GGA-PBE predicts that the (001) baddeleyite-type HfO₂ surface (7.9 Å film) (remark: doubtful: the cells may differ in a second way, such as a distortion that only some of them made, so their differences needn't come from the stated change) has an electron affinity of 2.80 eV. Experimentally, HfO2 (phase not stated) has an electron affinity of 2.7 eV.
vdW-DF-C09 predicts that an atomically thin sheet of AuBiAsCl (R3m, #160) (2 layers) has a near-Fermi-level density of states (DOS, window half-width ≈ 0.2 eV) of 0.649 states/eV per atom.
PBE+D3(BJ) gives a Br substitutional on Se (Br_{Se}) in Sc₂CuS₃Se (P-6m2, #187) (1 in 4) a near-Fermi-level density of states (DOS, window half-width ≈ 0.4 eV) of 0.417 states/eV per atom, a spin polarisation in the vicinity of the Fermi level of -5.56 %, a total magnetization of the cell of 0.420 μB and a largest local magnetic moment (spin contribution) of 0.051 μB.
GGA-PBEsol predicts that a slab cut parallel to the (101) plane of BaZn₂As₂ (about 8 Å thick (on the ordered crystal's own axes)) has an electron affinity of 3.90 eV.
SCAN gives Si₂N₂O (Cmc2₁, #36) a hole eff. mass (directional harmonic avg.) of 2.376 m_e.
SevenNet-0 (machine-learned potential) predicts that the (101) ThCr2Si2-type SrCo₂P₂ surface (10.6 Å film) has a surface formation energy of 0.79 J m-2.
vdW-DF-cx predicts that a neutral Mo vacancy (V_{Mo}) in WMoS₂Se₂ (P-6m2, #187) (24-atom cell) has a theoretical HOMO-LUMO energy gap ΔEHL of 0.000 eV.
PW91 predicts that an atomically thin sheet of Hf₂ZrSe₆ has an electron affinity of 5.07 eV.
PBE+D3(BJ) gives an atomically thin sheet of CdI2-type SnSe₂ (2 layers) an electron affinity of 5.28 eV. Experiment gives SnSe2 (P-3m1) an electron affinity of 5.18 eV (n-type).
PBE+D4 gives a H substitutional on O (H_{O}) (next to 3 In and 1 Zn) in InGaZnO₄ (R3m, #160) (1 in 16) (remark: doubtful: it includes the strain energy of another functional's geometry) a ΔE_sub of 4.52 eV.
HSE predicts that the (11-20) ScAlN₂ surface (P-6m2, #187) (7.0 Å film) has an electron affinity of 1.92 eV.
DFT-LDA predicts that a sheet of 2H-MoTe2 (P63/mmc) (2 layers) has a cleaving energy of 0.25 J m-2.
r²SCAN predicts that a neutral Zr-on-Pb antisite defect (Zr_{Pb}) (4-fold site) in Pb₃ZrTi₂O₉ (Pm, #6) (30-atom cell, from the pure elements) (remark: doubtful: it includes the strain energy of another functional's geometry) has a formation energy of -2.30 eV.
r²SCAN gives a N substitutional on P (N_{P}) in Al₄PAs₂Sb (P-42m, #111) (1 in 8) a ΔE_sub of 0.52 eV.
GGA-PBE predicts that Cs5AgSe3 (P-62m) has a lattice parameter along the a axis of 9.628 Å, a cell parameter along the c axis of 5.347 Å, a density of 3.905 g/cm3, an average nearest-neighbor distance of 3.202 Å and an average distance between each Se atom and its closest neighbour of 2.671 Å.
r²SCAN gives a neutral Y interstitial in YLuCl6 (P-6) (24-atom cell) (remark: doubtful: the moment doesn't fit the electron count, so bands are partly filled on this k-mesh) a theoretical maximum gap around the Fermi energy of 4.192 eV and a theoretical HOMO-LUMO energy gap ΔEHL of 0.000 eV.
r²SCAN predicts that a Cu substitutional on Ti (Cu_{Ti}) (site 1 of 2) in HfZrTi₂S₈ (Pm, #6) (1 in 4) (remark: doubtful: it includes the strain energy of another functional's geometry) has a ΔE_sub of 5.49 eV.
PET-OMAD-S (machine-learned potential) predicts that the (100) surface of ZrSiSe (P4/nmm) (5.4 Å film) has a surface formation energy of 1.75 J m-2.
optB88-vdW gives an atomically thin sheet of Ge₂SeTe (Pmc2₁, #26) (3 layers) (remark: doubtful: the cells may differ in a second way, such as a distortion that only some of them made, so their differences needn't come from the stated change) an electron affinity of 3.76 eV.
GGA-PBEsol gives the (010) Pd₂SiGe surface (Pmc2₁, #26) (12.3 Å film) an average nearest-neighbor distance of 2.431 Å, a vertical distance between the film's topmost and bottommost nuclei of 11.11 Å and a shortest interatomic distance d_min of 2.349 Å.
PBE+D3(BJ) predicts that the (11-20) Al₂NP surface (R3m, #160) (5.2 Å film) (remark: doubtful: it includes the strain energy of another functional's geometry) has a surface formation energy of 1.11 J m-2.
r²SCAN gives Mn₃Co₃SO₅ (P31m, #157) (remark: not the ground state) a net spin moment of 1.55 Bohr magnetons per atom.
GGA-PBEsol predicts that the (100) Fe₂SeTe surface (Pmmn, #59) (7.8 Å film) has an average nearest-neighbor distance of 2.382 Å, a vertical distance between the film's topmost and bottommost nuclei of 8.070 Å and a shortest interatomic distance d_min of 2.308 Å.
GGA-PBEsol gives Zr substituting for Y in YScInN3 (P3m1) (1 in 4) a lattice parameter along the a axis of 3.297 Å, a cell parameter along the c axis of 7.942 Å, a ⟨d⟩ from the doped site to its 6 NNs of 2.274 Å and a volume change per atom of -1.597 %.